First-principles data

Rb2PuI2Cl4 (space group C2/m, monoclinic); r2SCAN+rVV10 shifted to the HSE06 gap; long-wavelength refractive index: 1.87; ion-clamped dielectric constant: 3.50; index of refraction n for 589 nm light: 2.06; birefringence Δn at long wavelengths: 0.153; optical birefringence at 589 nm: 0.316; direct absorption onset at α = 1 μm⁻¹: 2.06 eV
CaAu6Zn6 (space group P6/mmm, hexagonal); r2SCAN; mean net atomic charge of Ca from Bader analysis: 1.44 e; mean net atomic charge of Au from Bader analysis: -0.66 e; mean net atomic charge of Zn from Bader analysis: 0.42 e
La2RhCuZn4 (space group Amm2, orthorhombic); r2SCAN; CIELAB lightness L*: 80; CIE 1976 a* coordinate: -4; CIELAB b*: 1; metric chroma C*_ab: 4
In6GaSn2 (space group P-3m1, trigonal); r2SCAN; computed E_g (with SOC): 0.00 eV